Q: What does ωB97X-D3(BJ) give for gaseous ReOCl⁻ (doublet, anion of: chlorooxorhenium)?
A: The net atomic charge of rhenium in the Hirshfeld scheme is -0.24 e, the net atomic charge of oxygen in the Hirshfeld scheme is -0.40 e, the net atomic charge of chlorine in the Hirshfeld scheme is -0.36 e, the spin population (Hirshfeld) of the rhenium atom is 1.04, the spin population (Hirshfeld) of the oxygen atom is -0.04 and the spin population (Hirshfeld) of the chlorine atom is 0.00.

Q: What does ωB97X-D3(BJ) give for gaseous Re(OH)2⁻ (quintet, anion of: dihydroxorhenium)?
A: The net atomic charge of rhenium in the Hirshfeld scheme is -0.23 e, the Hirshfeld charge per hydroxo ligand is -0.39 e, the spin population (Hirshfeld) of the rhenium atom is 3.72 and the Hirshfeld spin population per hydroxo ligand is 0.14.

Q: What does ωB97X-D3(BJ) give for gaseous ReO3F⁺ (doublet, cation of: fluorotrioxorhenium)?
A: The net atomic charge of rhenium in the Hirshfeld scheme is 1.21 e, the least positive oxygen partial atomic charge (Hirshfeld) is -0.09 e, the most positive Hirshfeld charge on a single O atom is 0.03 e, the net atomic charge of fluorine in the Hirshfeld scheme is -0.06 e, the spin population (Hirshfeld) of the rhenium atom is -0.07 and the minimum Hirshfeld spin population on any O atom is 0.11.

Task: estimate the ωB97X-D3(BJ) result for gaseous ReCl5⁻ (quartet, anion of: rhenium pentachloride).
Answer: net atomic charge of rhenium in the Hirshfeld scheme 0.35 e, least positive chlorine partial atomic charge (Hirshfeld) -0.29 e, most positive Hirshfeld charge on a single Cl atom -0.18 e, spin population (Hirshfeld) of the rhenium atom 2.28, minimum Hirshfeld spin population on any Cl atom 0.14 and maximum Hirshfeld spin population on a single Cl atom 0.17